Simulation summary

Q: What does r²SCAN give for K2NaRhI4Br2 (No. 12)?
A: The formation energy from the elements is -1.30 eV atom⁻¹.

Q: What does r²SCAN give for ordered LaCuGe0.5Sn0.5 (No. 187)?
A: The formation energy from the elements is -0.69 eV atom⁻¹.

Q: What does BLYP give for TiAgSn (No. 194) (remark: doubtful: it includes the strain energy of another functional's geometry)?
A: The formation energy from the elements is 0.13 eV atom⁻¹.

Q: What does PET-OMat-S (machine-learned potential) give for BaNi3 (No. 166)?
A: The formation energy from the elements is 0.00 eV atom⁻¹.

Q: What does PET-OMat-S+D3(BJ) (machine-learned potential) give for Cu2ZnGeTe4 (I-42m)?
A: The formation energy from the elements is -0.11 eV atom⁻¹.

Q: What does HSE give for Cd2HgZnS4 (Amm2) (remark: doubtful: it includes the strain energy of another functional's geometry)?
A: The formation energy from the elements is -0.64 eV atom⁻¹.

Task: estimate the HSE result for ZnCd2S2Se (No. 1).
Answer: formation energy from the elements -0.68 eV atom⁻¹

Q: What does HSE give for A15 Ti3Pt?
A: The formation energy from the elements is -0.69 eV atom⁻¹.

Task: estimate the HSE result for B2Al2N3As (No. 35).
Answer: formation energy from the elements -0.33 eV atom⁻¹

Task: estimate the HSE06+D3(BJ) result for SnZr3SeTe7 (No. 6).
Answer: formation energy from the elements -0.85 eV atom⁻¹

Task: estimate the r²SCAN+SOC result for ordered Ge3.5Si2.5C (No. 160).
Answer: formation energy from the elements 0.36 eV atom⁻¹

Q: What does r²SCAN+D4 give for ordered Ga0.4Al0.6As0.6Sb0.4 (No. 44)?
A: The formation energy from the elements is -0.38 eV atom⁻¹.

Task: estimate the r²SCAN+D4 result for BeCd4Se5 (No. 160).
Answer: formation energy from the elements -0.71 eV atom⁻¹

Task: estimate the r²SCAN+rVV10 result for LuBr2Cl (No. 1).
Answer: formation energy from the elements -2.41 eV atom⁻¹

Q: What does DFT-LDA give for NaNbS2 (No. 187)?
A: The formation energy from the elements is -1.43 eV atom⁻¹.

Q: What does PET-OMat-S (machine-learned potential) give for MgNdPtGe2 (I-4m2)?
A: The formation energy from the elements is -0.79 eV atom⁻¹.